Am2Ti3O8 (C2/m) | r2SCAN+U | states at Fermi level with spin-orbit coupling: 0.52 per eV per atom
AlTi4GeC2 (P-6m2) | r²SCAN | quadrupole coupling size (Ge): 105 MHz | highest NQR line (Ge): 17.4 MHz | field gradient Vzz (C): 0.22 ×10²¹ V/m² | field gradient's asymmetry (C): 0.00
Ti2O3 (C2/m) | r2SCAN+U | energy of formation: -3.09 eV/atom; vs observed: Ti2O3 (R-3c): formation enthalpy -1521.9 kJ/mol
V2Lu2O7 (P1) | r2SCAN+U shifted to the HSE06 gap | refractive index at 589 nm (at 40° from c): 2.29 | refractive index at 589 nm (at 36° from a): 2.12 | refractive index at 589 nm (at 44° from b): 2.18
Mg5Ag4Al4 (I4/m) | r²SCAN | interband ε2 (3 eV): 8.1 | interband ε2 (5 eV): 1.5
PuMn2CaO6 (Cm) | r2SCAN+U | states at the Fermi level: 0.42 per eV per atom
CoHPO3·H2O (Pca2_1) | r2SCAN+U+rVV10 shifted to the HSE06 gap | onset of direct absorption at 1 per μm: 4.67 eV | calculated onset above band gap: 0.08 eV | onset of direct absorption at 10 per μm: 7.22 eV | direct absorption at 589 nm: 0.00 per μm | efficiency of an ideal solar cell 0.5 μm thick by direct absorption: 0.0 %
Ga5Ca2Ge (Cmcm) | r²SCAN | reflectance (450 nm): 61 % | reflectance (550 nm): 59 % | reflectance (633 nm): 58 % | reflectance (650 nm): 58 %
In4Rh2Zr5 (Pbam) | r²SCAN | elastic constant (C11): 198 GPa | elastic constant (C12): 74.1 GPa | elastic constant (C13): 87.4 GPa | elastic constant (C22): 205 GPa | elastic constant (C23): 86.9 GPa | elastic constant (C33): 170 GPa
CaLa2Ga2 (P4/mbm) | r²SCAN | log moment slope with log volume: -0.33 | hydrostatic bulk modulus: 46.0 GPa
Sr2IrCuIn4 (Amm2) | r²SCAN | shear modulus: 29.2 GPa | Young's modulus: 74.1 GPa | Poisson ratio: 0.27 | density: 7.61 g/cm³ | hydrostatic bulk modulus: 50.6 GPa | universal anisotropy index: 0.74
YNiF6 (P-1) | HSE | sizes of the largest moments within atomic spheres (Ni): 0.84 μB
NpLi2Rb2Te4 (C2/m) | r2SCAN+rVV10 | energy above hull: 2 meV/atom | cohesive energy: 3.46 eV/atom | density: 5.18 g/cm³ | formation energy with spin-orbit coupling: -1.252 eV/atom
Sc4ON (Imma) | r²SCAN | net moment: 0.03 μB/atom
Tl3Br7Cl (Cm) | r2SCAN+rVV10 | net moment: 0.00 μB/atom
URb2O2Cl4 (C2/m) | HSE | calculated band gap: 4.05 eV